Calculated properties

Compound & Symmetry & Case & Theory & Remark & Result \\
\hline
S-on-O substitution near the interface between an amorphous Al2O3 overlayer and a MoS2 monolayer & - & interface 1, depth 3.6 Å into a-Al2O3, 3 aluminum neighbors & HSE06+D3(BJ) & one site in one model & spin-only total magnetic moment of the supercell, charge state +1 1 μ_B; d_min of the S atom (bond to Al, q = +1) 2.252 Å; IAO charge of the S atom, charge state +1 -0.19 e; largest Hirshfeld-projected spin on any one atom, an S atom, charge state +1 0.53 μ_B \\
wurtzite AlN & P63mc & Re on Al's site, net spin 0 μB at charge 0 and 1 μB at charge -1, in a metastable form at charge -1 & HISS & this method missed its lab check & (−/0) defect level above the top of the valence band 5.13 eV; (−/0) defect level below the bottom of the conduction band 1.48 eV \\
OsSi (osmium monosilicide) & Pm-3m, #221 & substitutional O (O_Os) in the off-centre configuration & RPBE & not checked against measurements & relative formation energy of O (most stable site = 0) under extreme Os-rich conditions, at which a native defect forms at no energy cost 0.19 eV \\
amorphous In-Zn-O with In:Zn = 1:1 & - & O atom (bonded to 3 In and 1 Zn at 1.99 to 2.22 Å), defect-free, melt-quenched sample 7 & HSE06 on r2SCAN geometries & such values missed their lab check; a learned potential made the glass & C_Q (e²qQ/h) of ¹⁷O -2.27 MHz \\
amorphous Ga-Zn-O with Ga:Zn = 1:1 & - & O atom (bonded to 1 Ga and 3 Zn; 3.93 Å from the defect) at an O vacancy holding two H (charge +2; as one H on metal and a hydroxyl; the missing O was bonded to 2 Ga and 1 Zn; nearest metals Ga at 1.8 Å, Zn at 2.2 Å, Ga at 2.9 Å, Zn at 3.1 Å and Ga at 3.2 Å) & r²SCAN & such values missed their lab check; a learned potential made the glass; the sign means little, as η is near 1 & C_Q (e²qQ/h) of ¹⁷O 2.77 MHz; asymmetry parameter η of the electric field gradient tensor 0.92 \\
α-cristobalite SiO2(101) with 4.9 single silanols per nm² & - & band of the bend of OH bonded to Si (one mode per cell) at the reacting site after the step Zr-O-H* + Hf(NMe2)4 → Zr-O-Hf(NMe2)3* + HNMe2 (earlier: ZrCl4 binds at O-H and loses Cl as HCl, then H2O replaces the grafted group's Cl with OH, releasing HCl (three times)), 1.6 nm² cell & rev-vdW-DF2 & such values missed their lab check in r2SCAN+rVV10; the product may have lower forms & harmonic wavenumber 1307 cm-1 \\
cubic Y2O3 & Ia-3 & interstitial O, net spin 1 μB at charge +1 and 0 μB at charge 0 & HSE & - & (0/+) defect level above the top of the valence band 0.80 eV; (0/+) defect level below the bottom of the conduction band 4.86 eV \\
Ge at the (11-24)[1-100] symmetric tilt grain boundary in hcp Ru & - & most stable site, one solute atom per 0.65 nm² & r²SCAN & - & minimum Ge-Ru distance from the solute 2.36 Å; atoms-in-molecules (AIM) charge of the Ge solute atom 0.20 e; Voronoi volume V_V of solute Ge 14.2 Å^3 \\
HF2⁻-mediated Ta–O bond scission in the Ta2O5 model cluster TaO(OH)2-OTaO(OH)2 in water & - & plus 6 explicit H2O, etchant conc. 1 M, route beginning with attachment of the incoming group to the metal & r2SCAN-D4/SMD//B3LYP-D4 & this method missed its lab check; includes the metal's uptake of water; the metal may hold too few waters; forms with a further bridge, which can be much lower, were left out & Gibbs free energy of association of the separated reactants into the reactant complex at 25 °C -113.7 kJ/mol; ΔG_TS1 relative to the sum of the isolated reactants (Ta–F bond making, T = 25 °C) -73.5 kJ/mol; Gibbs energy change at 25 °C from the separated reactants to the first intermediate (bond uncleaved, metal bearing a new group other than water) -130.2 kJ/mol; G_rel of TS2 (Ta–F forming, 2 × H transfer, 25 °C, zero at isolated reactants) -93.8 kJ/mol; Gibbs energy of the 2nd intermediate with respect to the infinitely separated reactants at 25 °C (bond retained, new group other than water coordinated to the metal) -163.4 kJ/mol; free energy of the H-transfer transition state TS3 relative to the isolated reactants at 25 °C -130.6 kJ/mol \\
splitting of surface-bound WOCl4 into adsorbed WOCl3 and one chlorine adatom on the silicon-terminated (112) face of tetragonal WSi2 precovered with 12.1 oxygen atoms per square nanometer & - & supercell area of 1.24 nm² & harmonic transition-state theory on optB88-vdW//rev-vdW-DF2 & the same calculation in rev-vdW-DF2 missed its lab check on clean surfaces' barriers; the surface itself rearranges; it may split as it lands; the barrier may be far too high, as the path may not begin at the reactant's lowest pose; the layer rearranges into a higher form than its reference, and a lower one may exist; may include a further rebuilding of the surface; a lower path, on which other bonds change too, may exist & base-10 logarithm of the forward reaction rate constant in s⁻¹ at 200 °C -6.8; base-10 logarithm of the forward reaction rate constant in s⁻¹ at 300 °C -3.6; base-10 logarithm of the forward reaction rate constant in s⁻¹ at 400 °C -1.3 \\
amorphous Ga-Zn oxide (Ga:Zn = 1:5) & - & O atom (bonded to 1 Ga and 2 Zn; 3.14 Å from the defect) at an O vacancy (charge +2; the missing O was bonded to 1 Ga and 3 Zn; nearest metals Zn at 2.0 Å, Zn at 2.4 Å, Zn at 2.6 Å, Ga at 2.6 Å and Zn at 3.0 Å) & LAK on r2SCAN geometries & such values missed their lab check; a learned potential made the glass & C_Q (e²qQ/h) of ¹⁷O -2.56 MHz \\
reaction ZrHCpCl2* → ZrCpCl2* + H* on Al-terminated D023-ZrAl3(110) & - & - & harmonic transition-state theory on optB88-vdW//rev-vdW-DF2 & the same calculation in rev-vdW-DF2 missed its lab check on barriers & base-10 logarithm of the forward reaction rate constant in s⁻¹ at 200 °C 8.8; base-10 logarithm of the forward reaction rate constant in s⁻¹ at 300 °C 9.6; base-10 logarithm of the forward reaction rate constant in s⁻¹ at 400 °C 10.2; log10 of the reverse reaction rate per site in s⁻¹ at unit coverages and 300 °C 10.7 \\
Si0.5Ge0.5(100)-(2×1) slab whose dimer atoms each carry one Cl & - & N atom (bonded to 2 C and Hf; one of 3 alike) of intact adsorbed Hf(NMe2)4, coverage = 0.82/nm2 & r2SCAN+rVV10 & one random arrangement of the alloy; at best metastable, as a reacted form is lower & length of the shortest nitrogen–carbon bond 1.44 Å; d_max(N–C) 1.45 Å; nitrogen–hafnium bond length 2.00 Å; height along the surface normal, measured from the adsorbate-free slab's topmost heavy atom 2.3 Å \\
Ni (nickel) & Fm-3m, #225 & freestanding 0.73-nm-thick (110)-oriented thin film, thickness of 6 atomic planes & RPBE on rescaled PBEsol geometries & - & density of states at the Fermi level 1.63 states/(eV atom) \\
hydroxylated rutile SnO2(110), with 4.7 terminal OH and 4.7 bridging OH per nm² & - & reaction O-H* + SiH3(NiPr2) → O-SiH3* + HNiPr2 (first ligand exchange), 1.29 nm² cell & r2SCAN+rVV10 & this method missed its lab check on barriers; a higher saddle may lie on the way; a lower path may exist; other bonds change too; sensitive to the slab's thickness & surface reaction barrier from the adsorbed reactant, E_act 0.17 eV; apparent barrier referenced to separated reactants -0.46 eV; overall kinetic barrier for reaction and desorption (largest cumulative climb between any state and a later one) 0.17 eV \\
amorphous In-Ga-O with In:Ga = 1:5 & - & Ga atom (bonded to 4 O; 3.73 Å from the defect) at an O vacancy with one H 4.1 Å away (charge +1; as H on metal; the missing O was bonded to 3 Ga; the metals nearest to the vacant site are Ga at 2.2 Å, Ga at 2.6 Å, Ga at 2.9 Å, Ga at 3.1 Å and Ga at 3.1 Å) & HSE06 on r2SCAN geometries & such values missed their lab check; a learned potential made the glass & ⁷¹Ga quadrupole coupling constant (C_Q) -18.9 MHz \\
a-Si2N2O with NH2, OH and NH at 1.7, 3.4 and 3.4 per nm² respectively, after adsorption of 3.4 HF per nm² & - & 1.18 nm² supercell & HSE06//r2SCAN+rVV10 & a rebuilt layer, which a real surface needn't reach; one patch of a glass that a learned potential made; the starting surface has a lower form & E_vac(modified) − E_vac(unmodified), each relative to the potential deep in the slab -0.19 eV \\
Al substituting for Rh at the Σ3 (111)[1-10] symmetric tilt grain boundary in CsCl-type RhAl & - & one antisite atom per 0.61 nm² & GGA-PBEsol & not checked against measurements; the fracture surfaces are metastable & segregation energy at the free surface minus that at the interface per antisite atom (both negative if bound), for the most stable site on either fracture surface -1.02 eV \\
monoclinic HfO2 & P21/c & Ca on Hf's site next to Ti on Hf's site, charge -1, spin 1/2, about C1 symmetry, nucleus: Ti with 6 O at 1.84 to 2.16 Å, part of the defect, 2.78 Å from the atom with the most spin & DD-PBE0 on HSE06 geometries & this charge is never the stable one & atomic spin population (Voronoi partitioning) -0.023 electrons \\
product complex of the gas-phase abstraction Ni(Me-amd)2 + OH → Ni(CH3NC(CH3)NCH2)(Me-amd) + H2O & - & doublet; Me-amd: N,N'-dimethylacetamidinate & ωB97X-D3(BJ) & - & C–H distance (bond broken in the reaction) 3.36 Å; Mayer bond index of the C-H bond that the reaction cleaves 0.00; O-H bond distance (bond that forms during the reaction) 0.97 Å; O-H Mayer bond order (bond formed by the reaction) 0.98 \\
Cu self-diffusion along the coincidence interface of Cu(111) with O-terminated α-Al2O3(0001) & - & coincidence-site match of 13:4 surface cells, θ = 13.9°, Al2O3 strain -4.2%, -4.2% & r²SCAN & this method missed its lab check; an idealized interface; may depend on the cell's width; not relaxed in its magnetic state & E_m of the Cu vacancy along [-101] 0.53 eV; E_m of the Cu vacancy along [1-21] 0.53 eV \\
thermal ALD of Co on Co(0001) from Co[CH3C(NCH3)2]2, then Zn(C2H5)2 & - & doses: 10 Pa for 2 s then 100 Pa for 10 s, with 5 s purges, Me-amd: N,N'-dimethylacetamidinate & a mean-field microkinetic model on optB88-vdW//rev-vdW-DF2 (worse than guessing on published processes) & this model missed its lab check; the model has no sink for the precursor's carbon, so any that stays limits growth; saturation is unsure, as dense layers rebuild the surface; no growth of Co, with solid C favoured; that may be false, as this functional puts deposition too far uphill; the outcome rests on a by-product's vapour pressure, which is very unsure & net Co growth per cycle at 100 °C 0.00 atoms/nm² \\
the reaction Cu(cod)* → Cu(cyclo[CH2CH2CHCHCH2CHCHCH])* + H* on Al/Cu-terminated η2-CuAl(001) (axes b < c < a) & - & cod: 1,5-cyclooctadiene & harmonic transition-state theory on r2SCAN+rVV10//rev-vdW-DF2 & the same calculation in rev-vdW-DF2 missed its lab check on barriers; the barrier may be too low, as DFT didn't follow the whole path & base-10 logarithm of the forward reaction rate constant in s⁻¹ at 200 °C 1.2; base-10 logarithm of the forward reaction rate constant in s⁻¹ at 300 °C 3.3; base-10 logarithm of the forward reaction rate constant in s⁻¹ at 400 °C 4.8; log10 of the reverse reaction rate per site in s⁻¹ at unit coverages and 300 °C 6.9 \\
CuBr(110) & - & reaction Cu* + Br* + TMEDA(g) → Cu vacancy + CuBr(TMEDA)(g) (TMEDA = tetramethylethylenediamine) at a top Cu atom (originally bonded to 3 Br), 1.78 nm² cell & rev-vdW-DF2//r2SCAN+rVV10 & not checked against measurements; the whole slab distorted, so it may not be the real surface & overall reaction energy, normalized per atom removed 0.44 eV \\
GaN (gallium(III) nitride) & - & B–N complex (B_Ga–N_i), charge -1, Cs symmetry, local vibrational mode: the 4th highest of 10 & r²SCAN & - & normalized kinetic energy distribution (KED) weight in the mode for a neighboring N atom 1.65 Å away from the defect's B 0.69; mode kinetic energy fraction on the defect B 0.10; normalized kinetic energy distribution (KED) weight in the mode for a neighboring N atom 1.70 Å away from the defect's B 0.02 \\
GaN:Li,Zr (12.5 and 25 cat%, respectively), layered hexagonal structure with the layers fixed flat & - & relaxed lattice parameters and positions (zero stress), one Ga30Zr12Li6N48 SQS, no configurational averaging & r²SCAN & not checked against measurements & a 3.456 Å; unit-cell parameter c 4.636 Å \\
amorphous Ga-Zn-O with Ga:Zn = 5:1 & - & O atom (bonded to 3 Ga at 1.88 to 1.96 Å), defect-free, melt-quenched sample 5 & HSE06 on r2SCAN geometries & such values missed their lab check; a learned potential made the glass & C_Q (e²qQ/h) of ¹⁷O 6.09 MHz \\
zinc-blende ZnS & F-43m & Sb on Zn's site & HSE & a further charge may be stable & lowest thermodynamically stable charge state -1 e \\
interstitial H near the Al2O3–InAs(001) interface (In-terminated InAs) & - & 1.0 Å into the InAs from interface 2, the lower cation-terminated (001) face of InAs against Al2O3, bonded to 1 O at charge +1, bonded to 1 In at charge -1 & HSE & one site in one model; shallow levels aren't counted & charge state stable throughout the band gap of InAs 1 e \\
amorphous In-Ga-Zn oxide (In:Ga:Zn = 1:1:4) & - & O atom (bonded to 1 In, 1 Ga and 2 Zn; to 1 In, 1 Ga and 1 Zn without the defect; 2.76 Å from the defect) at an O vacancy holding two H (charge 0; as two H on metals; the missing O was bonded to 1 In, 1 Ga and 2 Zn; nearest metals Ga at 1.8 Å, Zn at 2.1 Å, In at 2.4 Å, Zn at 2.6 Å and Ga at 3.3 Å) & LAK on r2SCAN geometries & such values missed their lab check; a learned potential made the glass; the sign means little, as η is near 1 & C_Q (e²qQ/h) of ¹⁷O -3.38 MHz \\
amorphous In-Ga-Zn oxide (In:Ga:Zn = 3:2:1) & - & O atom (bonded to 2 In and 1 Ga; 3.51 Å from the defect) at an O vacancy (charge +2; the missing O was bonded to 2 In, 1 Ga and 1 Zn; nearest metals In at 2.3 Å, In at 2.3 Å, Ga at 2.3 Å, Zn at 2.4 Å and Ga at 3.6 Å) & r²SCAN & not checked against measurements; a learned potential made the glass; includes a lasting rearrangement of the glass; without the cell's charged background, about 0.2 eV higher per unit of positive charge; with the core hole its sign may differ & initial-state O 1s binding energy relative to the average for oxygen in the defect-free film 0.26 eV; O 1s binding energy shift without final-state effects, relative to the same atom in the absence of the defect 0.12 eV \\
pyridine adsorbed on bare α-Al2O3(1-102) & - & molecular adsorption, coverage 0.82 nm⁻² & r2SCAN+rVV10 & - & shortest bond from adsorbate N to surface Al 2.00 Å \\